DFT results

| Crystal | Case | Theory | Remark | Result |
|---|---|---|---|---|
| diamond cubic Si | complex formed by a substitutional Au atom and a C interstitial, charge -2, Cs symmetry, local vibrational mode: the 2nd highest of 2 | PBEsol at r²SCAN's lattice | - | harmonic wavenumber for a supercell of 64 lattice sites with single-k-point sampling 694 1/cm |
| amorphous SiO2 with 4.1 OH per nm² | band of the bend of OH bonded to Si (mixed with the Si-O stretch of OH bonded to Si; one mode per cell) at the reacting site before the step O-H* + (O)2HfCl2* → (O)3HfCl* + HCl (earlier: HfCl4 binds at O-H and loses Cl as HCl, then the grafted group loses Cl as HCl to another O-H), 1.5 nm² cell | r²SCAN+rVV10 | such values missed their lab check in r2SCAN+rVV10; one small patch, and a learned potential made the glass | harmonic frequency 898 1/cm |